Computed values

When the palladium ruthenium fluoride PdRuF6 (#148) is calculated with GGA-PBEsol, the mean atomic volume is 12.7 Å³/atom. When the calcium iron nitride Ca2Fe2N3 (#12) (uniaxial strain ∥ [010]: -2.4%) is calculated with GGA-PBEsol, the electronic density of states near the Fermi level (within about 0.2 eV) is 0.592 states/eV per atom, the E(ε) − E(0) is 3.151 meV atom⁻¹ and the σ (uniaxial, tension positive) is -3.410 GPa. We ran r²SCAN on Sr2NiO2Cl2 (#139) (spin polarisation off) (remark: doubtful: it includes the strain energy of another functional's geometry) and found that its ΔE relative to the ferromagnetic (FM) start is 63.78 meV per Ni atom. We ran WC on the lead cadmium sulfide Pb4CdS5 (#79) and found that its hole effective mass (harmonic mean over directions) is 0.369 m_0. When Ag2CdGeSSe3 (#1) is calculated with PET-OMAD-S (machine-learned potential), the compression modulus is 55 GPa. When the cesium rubidium cadmium fluoride CsRb2CdF5 (#71) (-2.25% (100) biaxial strain, out-of-plane dimension fixed) is calculated with GGA-PBEsol, the E(ε) − E(0) is 7.245 meV atom⁻¹ and the ⟨σ_∥⟩ (tension positive) is -2.242 GPa. When the Fe-Co-Ni compound Fe5CoNi (#160) (+4.5% (10-10) biaxial strain, out-of-plane dimension fixed) is calculated with MACE-MPA-0 (machine-learned potential), the E(ε) − E(0) is 41.45 meV atom⁻¹ and the ⟨σ_∥⟩ (tension positive) is 12.44 GPa. We ran PBEsol+SOC on the Ni-Pt compound NiPt (#51) and found that its net magnetic moment μ is 0.48 μ_B/atom. In experiments on NiPt (disordered, Fm-3m), the saturation moment per atom is 0.25 μB (disordered, vibrating sample magnetometer). We ran r2SCAN+rVV10 on ZrW4Se10 (P-3m1) and found that its ΔH_f is -0.52 eV/atom. We ran r²SCAN on the manganese iron cobalt germanide MnFe5CoGe (#10) ((100) biaxial strain, ε = +3%) and found that its cell length a is 6.997 Å, its cell parameter along the b axis is 4.168 Å, its lattice constant c is 7.301 Å, its density is 7.755 g/cm^3, its nearest-neighbor distance averaged over all atoms is 2.434 Å and its shortest Mn–neighbor distance in the first coordination shell is 2.430 Å. We ran PBEsol+D3 on the barium calcium magnesium arsenide BaCaMg4As4 (#65) and found that its ΔH_f is -0.85 eV/atom. When the indium aluminum arsenide InAl3As4 (#25) is calculated with GGA-PBEsol, the mean atomic volume is 24.1 Å³/atom.